Calculated properties

## monoclinic Cs2MgHf2Te6 (C2/m, no. 12)
r2SCAN+rVV10 results
⟨q_Bader⟩(Cs): 0.78 e
⟨q_Bader⟩(Mg): 1.65 e
⟨q_Bader⟩(Hf): 1.90 e
⟨q_Bader⟩(Te): -1.17 e